First-principles data

## zircon-type ZrSiO4, V_O-V_O pair, charge -2, atom: Zr with 5 O at 2.14 to 2.52 Å and 1 Si at 2.69 Å, 1.7 Å from the defect
r²SCAN ΔSCF results
remark: such values missed their lab check, which had only other elements
initial-state contribution to the Zr 3d core-level shift relative to the perfect crystal: -2.21 eV